Simulation summary

monoclinic HfO2 (P21/c), F on O's site next to F on O's site, charge 0, on the O site with 3 Hf at 2.04 to 2.14 Å
functional: r²SCAN
remark: such values missed their lab check, which had only other elements; the frozen core may make Hf's shifts 10 to 20% too large
initial-state Hf 4f binding-energy shift from the perfect crystal (one atom 1.7 Å from the defect's centre): 0.24 eV
initial-state Hf 4f binding-energy shift from the perfect crystal (one atom 2.4 Å from the defect's centre): 0.39 eV
initial-state Hf 4f binding-energy shift from the perfect crystal (one atom 2.6 Å from the defect's centre): 0.01 eV
initial-state Hf 4f binding-energy shift from the perfect crystal (one atom 2.7 Å from the defect's centre): 0.35 eV
initial-state Hf 4f binding-energy shift from the perfect crystal (one atom 3.7 Å from the defect's centre): -0.55 eV
initial-state Hf 4f binding-energy shift from the perfect crystal (one atom 4.5 Å from the defect's centre): 0.18 eV